Simulation summary

Q: What does rev-vdW-DF2 give for RhCl(CO) adsorbed on Rh(211) precovered with 15.0 O per nm² (1.07 nm² cell) (remark: the surface itself rearranges; the layer rearranges into a higher form than its reference, and a lower one may exist; the search may have missed a lower arrangement of the layer)?
A: The Bader charge on the adsorbate (net) is 0.98 e, the Δφ on adsorption is 0.12 eV and the highest adsorbate normal-mode frequency (harmonic approximation) is 2088 cm-1.

Task: estimate the rev-vdW-DF2 result for RuF5 on CH3-precovered Ru(0001) (5.9 CH3/nm²) (slab area 1.02 × 10⁻¹⁴ cm² per cell).
Answer: Bader charge on the adsorbate (net) -1.64 e, Δφ on adsorption 1.82 eV and highest adsorbate normal-mode frequency (harmonic approximation) 582 cm-1

Q: What does rev-vdW-DF2 give for CH$_3$CH(CH$_3$)OH on EtCp-precovered Ir(111) (1.9 EtCp/nm²) (in-plane cell area 1.61 nm²)?
A: The Bader charge on the adsorbate (net) is 0.01 e, the Δφ on adsorption is -0.10 eV and the highest adsorbate normal-mode frequency (harmonic approximation) is 3345 cm-1.

Task: estimate the r2SCAN+rVV10 result for HCOOH adsorbed on OH/H$_2$O-terminated GaN(0001), 3 OH and 1 H$_2$O per 4 top Ga atoms (0.95 intact molecules per nm²) (remark: the slab has an unscreened polarization field; the surface is metastable, as it has a lower form).
Answer: Bader charge on the adsorbate (net, positive for electron loss) -0.03 e and adsorption-induced vacuum level shift -0.05 eV

Q: What does rev-vdW-DF2 give for a Si$_3$H$_8$ adsorbate on Si-terminated TaSi$_2$(10$\bar{1}$2) bearing 7.9 Br atoms nm⁻² (in-plane cell area 1.53 nm²) (remark: the surface itself rearranges; an adsorbed state may be short-lived; it may split as it lands; the layer has a lower arrangement that the search missed; may include a further rebuilding of the surface)?
A: The Bader charge on the adsorbate (net) is 0.01 e, the Δφ on adsorption is -0.03 eV and the highest adsorbate normal-mode frequency (harmonic approximation) is 2159 cm-1.